an O vacancy with added H near the interface of amorphous HfO2 on monolayer MoS2, 1.1 Å into the amorphous HfO2 from interface 1 by HISS (remark: one site in one model; one charge is only metastable; the passivant doesn't stay bonded at the defect; includes a wider rearrangement of the stack; the same calculation in HSE06 missed its lab check) -> +3/+2 transition energy above the valence-band top of single-layer MoS2 6.60 eV, +3/+1 transition energy above the valence-band top of single-layer MoS2 2.51 eV, +2/+1 transition energy above the valence-band top of single-layer MoS2 -1.58 eV